DFT results

Compound	Space group	Case	Theory	Remark	Result
o-MAX TiMo2AlC2	-	-	rSCAN	doubtful: the average over energy may be far from the value at the Fermi level itself, and can even change the other way	N(E) within ~0.4 eV of EF 0.428 states/eV per atom
Ta4MoSSe9	Cm, no. 8	Bi_Se (site 9 of 9), on 1 of 27 sublattice sites	optB88-vdW	-	N(E) within ~0.4 eV of EF 0.662 states/eV per atom
(10-10) Hf3N surface	R-3c, no. 167	8.0 Å thin film	DFT-HSE06	doubtful: it includes the strain energy of another functional's geometry	surface energy per unit area 2.3 J/m2
(010) Ta2Co3Cu3 surface	Cm, no. 8	3.6 Å thin film	DFT-HSE06	-	net magnetization 0.3 μB/atom
beta-Ti3Au	Pm-3n	W substituting for Au, 1 in 8	r2SCAN+SOC	-	N(E) within ~0.4 eV of EF 1.129 states/eV per atom
Na2H4AlO4Cl	P4/nmm, no. 129	N_O, on 1 of 16 sublattice sites	DFT-PBEsol	-	total spin moment ms of the cell 1 Bohr magnetons; largest single-site spin moment (m_max) 0.285 Bohr magnetons
Nb6MoCr	I4/mmm, no. 139	-	DFT-HSE06	-	N(E) within ~0.4 eV of EF 0.899 states/eV per atom
HfMn4In	F-43m, no. 216	Ti_Hf, on 1 of 4 sublattice sites	r2SCAN+rVV10	doubtful	N(E) within ~0.4 eV of EF 0.610 states/eV per atom; DOS spin polarization near EF -7.28 %; total spin moment ms of the cell 51.66 Bohr magnetons; largest single-site spin moment (m_max) 3.641 Bohr magnetons